{"formula": "MoCr3O8 (molybdenum chromium oxide)", "sg": "P2/m", "xc": "revPBE", "magnetic moment per atom [Bohr magnetons per atom]": 0.6}
{"formula": "KLaCr2O6", "sg": "P4/mmm", "xc": "r2SCAN", "magnetic moment per atom [Bohr magnetons per atom]": 0.4}
{"formula": "IrV3O8 (iridium vanadium oxide)", "sg": "C2/m", "xc": "BLYP", "magnetic moment per atom [Bohr magnetons per atom]": 0.2}
{"formula": "CoNiCu intermetallic", "sg": "I4mm", "case": "+2% biaxial strain in the (100) plane", "xc": "revPBE", "magnetic moment per atom [Bohr magnetons per atom]": 0.7}
{"formula": "EuSrHfZrO6", "sg": "F-43m", "xc": "PBE", "magnetic moment per atom [Bohr magnetons per atom]": 0.7}
{"formula": "TiCo2Ni intermetallic", "sg": "P4/mmm", "case": "+0.8% biaxial strain in the (100) plane", "xc": "r2SCAN", "remark": "doubtful", "magnetic moment per atom [Bohr magnetons per atom]": 0.5}
{"formula": "Ca2CoAg intermetallic", "sg": "P4/mmm", "xc": "PBEsol", "magnetic moment per atom [Bohr magnetons per atom]": 0.2}
{"formula": "LiPbTiH6 (lithium lead titanium hydride)", "sg": "F-43m", "case": "+2% biaxial strain in the (001) plane", "xc": "r2SCAN", "magnetic moment per atom [Bohr magnetons per atom]": 0.1}